α-Al2O3 in R-3c, Ga on Al's site next to a vacancy of O, charge -1, spin 1/2, about C1 symmetry, nucleus: O with 4 Al at 1.83 to 2.00 Å, 2.9 Å from the atom with the most spin / HSE / isotropic ¹⁷O hyperfine coupling a: -38.1 MHz / axial ¹⁷O hyperfine coupling b (A∥ = a + 2b): -4.02 MHz / quadrupole coupling eQVzz/h of ¹⁷O: 2.26 MHz / field-gradient asymmetry η: 0.55 / net spin on the atom (in its Voronoi cell): 0.031 electrons / net s spin on the atom (in its PAW sphere): 0.004 electrons
HfZrO4 in Pc, No. 7, H_i–W_Hf center, polar orthorhombic phase, Hf and Zr in alternate (001) planes, charge -1, spin 1, about C1 symmetry, nucleus: O with 2 Zr at 2.01 to 2.14 Å, 1 W at 2.05 Å and 1 H at 2.30 Å, 2.05 Å from the atom with the most spin / HSE / isotropic ¹⁷O hyperfine coupling a: -5.17 MHz / axial ¹⁷O hyperfine coupling b (A∥ = a + 2b): 3.48 MHz / net spin on the atom (in its Voronoi cell): 0.098 electrons / net s spin on the atom (in its PAW sphere): 0.001 electrons / net p spin on the atom (in its PAW sphere): 0.036 electrons